Calculated properties

interstitial H in a non-crystalline In-Ga-Zn mixed oxide (In:Ga:Zn = 10:1:1 by moles of metal), model 4 (177 atoms/cell) by HSE06 + transition-state theory with r2SCAN prefactors (remark: a learned potential made the glass; the activation energy is too high, to judge by measurements) → Ea of defect diffusion in charge state +1, 100–400 °C 1.43 eV, log10 of the frequency factor D0 for diffusion in cm²/s, charge +1, 100–400 °C -2.2
interstitial H in a non-crystalline In-Ga-Zn mixed oxide (In:Ga:Zn = 4:2:3 by moles of metal), model 1 (168 atoms/cell) by HSE06 (relaxed in HSE06) + transition-state theory with r2SCAN prefactors (remark: a learned potential made the glass; the activation energy is too high, to judge by measurements) → Ea of defect diffusion in charge state +1, 100–400 °C 1.56 eV, log10 of the frequency factor D0 for diffusion in cm²/s, charge +1, 100–400 °C -0.1
vacant O site in amorphous In–Ga oxide (In:Ga = 2:1), model 1 (180 atoms/cell) by r2SCAN + transition-state theory (remark: a learned potential made the glass; not checked against measurements) → Ea of defect diffusion in charge state +2, 100–400 °C 1.18 eV, log10 of the frequency factor D0 for diffusion in cm²/s, charge +2, 100–400 °C -0.6
vacant O site in amorphous In–Ga oxide (In:Ga = 1:2), model 2 (180 atoms/cell) by HISS + transition-state theory with r2SCAN prefactors (remark: a learned potential made the glass; not checked against measurements; corrected for the glass's own relaxation) → Ea of defect diffusion in charge state +2, 100–400 °C 1.77 eV, log10 of the frequency factor D0 for diffusion in cm²/s, charge +2, 100–400 °C -1.2